A freestanding sheet of Mo3Te5Se was studied in HSE06@PBE (remark: doubtful), where its electron affinity χ equals 3.49 eV.
The (11-20) surface plane of rhombohedral ordered AlP0.5As0.5 (space group R3m) (t_film = 13.8 Å) was studied in HSE06@PBE, where its electron affinity χ equals 4.33 eV.